First-principles data

Formula & Symmetry & System & Theory & Remark & Result \\
\hline
C5H4Me adsorbate layer on the (100) facet of Ir & - & 1.86 nm² surface supercell & rev-vdW-DF2 & - & work function for an areal density of 2.1 adsorbates per nm² 4.01 eV; mean Bader charge per adsorbate at 2.1 per nm² -0.25 e; work function for an areal density of 2.7 adsorbates per nm² 3.77 eV; mean Bader charge per adsorbate at 2.7 per nm² -0.29 e \\
Al3Os2 & I4/mmm, No. 139 & freestanding 1.06-nm-diameter nanowire oriented along the [100] direction, wire stoichiometry Al12Os8, 20 atoms in the 1D unit cell & PBEsol on rescaled r2SCAN geometries & this method missed its lab check on elements' work functions & work function Φ 4.31 eV \\
Co & P63/mmc, No. 194 & free-standing (0001) slab, 0.79 nm thick,, 4 atomic layers thick, top surface covered by an ordered hydrogen overlayer at 9.6 atoms nm⁻² & r2SCAN on rescaled PBEsol geometries & this method missed its lab check on elements' work functions & (Φ_top + Φ_bottom)/2 4.92 eV \\
TiSi2 & Fddd, No. 70 & free-standing (111) slab, 0.87 nm thick,, a < b < c setting, 14 atomic layers, Si-terminated on both faces with the cut 0.28 Å above the next Si layer, ordered O adlayer of 4.4 atoms/nm² on the top face & RPBE on rescaled r2SCAN geometries & this method missed its lab check on elements' work functions; partly reconstructed from the ideal cut & (Φ_top + Φ_bottom)/2 4.96 eV \\
N-adsorbed Nb(110) (θ = 6.5 N/nm², initially adsorbate-free surface) & - & surface unit cell of 0.92 nm² & rev-vdW-DF2//r2SCAN+rVV10 & a rebuilt layer, which a real surface needn't reach; r2SCAN+rVV10 missed its lab check on level shifts & Φ 4.38 eV; work function shift with respect to the unmodified surface -0.34 eV \\
initially bare NbN(100) after substitution of 7.7 N/nm² by O & - & surface unit cell of 0.78 nm² & RPBE//r2SCAN+rVV10 & a rebuilt layer, which a real surface needn't reach & Φ 3.41 eV; work function shift with respect to the unmodified surface 0.41 eV \\
ZrSi2 & Cmcm, No. 63 & free-standing (110) slab, 1.19 nm thick,, atomic layers: 20, termination: Si on both faces, as-cut spacing to next Si layer: 0.37 Å & r²SCAN & this method missed its lab check on elements' work functions & work function Φ 5.01 eV \\
IrAl3 & P63/mmc, No. 194 & free-standing (11-20) slab, 0.64 nm thick,, 3-atomic-layer-thick film & RPBE on rescaled r2SCAN geometries & this method missed its lab check on elements' work functions & work function Φ 4.49 eV \\
initially bare Rh(100), after adsorbing 10.5 S per nm² & - & 1.15 nm² cell & r2SCAN+rVV10 & a rebuilt layer, which a real surface needn't reach; its electronic state is in doubt; r2SCAN+rVV10's magnetism here may be an artefact; this method missed its lab check on level shifts & Φ 5.42 eV; work function shift with respect to the unmodified surface 0.22 eV \\
N(CH3)2-covered Al/Cu-terminated η2-CuAl(001) surface (axes b < c < a) & - & 1.23 nm² surface supercell & rev-vdW-DF2 & the surface itself rearranges; may be far too high, as forms that rebuild the surface were set aside & work function for an areal density of 6.5 adsorbates per nm² 3.76 eV; mean Bader charge per adsorbate at 6.5 per nm² -0.77 e \\
NbAs & I41md & free-standing 1.13 nm thick (112) film, 10 atomic layers, unlike faces with the top one Nb-terminated, with 3.2 N atoms/nm² adsorbed in an ordered layer on the top face & r²SCAN & this method missed its lab check on elements' work functions; magnetic here, unlike the bulk, perhaps spuriously & (Φ_top + Φ_bottom)/2 4.78 eV \\
MoP & P-6m2 & free-standing 1.13 nm thick (11-20) film, 7 atomic layers, with 5.6 F atoms/nm² adsorbed in an ordered layer on the top face & r²SCAN & this method missed its lab check on elements' work functions; magnetic here, unlike the bulk, perhaps spuriously & (Φ_top + Φ_bottom)/2 5.33 eV \\
(111)-oriented gold with a clean surface & - & surface unit cell of 0.87 nm² & rev-vdW-DF2//r2SCAN+rVV10 & - & Φ 5.44 eV \\
W2N & I41/amd & free-standing 0.39 nm thick (001) film, 6 atomic layers, both faces W-terminated and cut 0.14 Å above the next N layer & PBEsol on rescaled r2SCAN geometries & this method missed its lab check on elements' work functions & work function Φ 3.65 eV \\
NbSi2 & P6222, No. 180 & freestanding 0.58-nm-diameter nanowire oriented along the [10-10] direction, wire stoichiometry Nb5Si10, 15 atoms in the 1D unit cell & RPBE on rescaled r2SCAN geometries & this method missed its lab check on elements' work functions; partly reconstructed from the ideal cut & work function Φ 3.98 eV \\
chemisorbed atomic N adlayer on mixed Al/Cu-terminated θ-CuAl2(101) & - & 1.41 nm² surface supercell & rev-vdW-DF2 & the surface itself rearranges; lies above a mixture of thinner and denser layers in rev-vdW-DF2 & work function for an areal density of 8.5 adsorbates per nm² 4.54 eV; mean Bader charge per adsorbate at 8.5 per nm² -2.16 e \\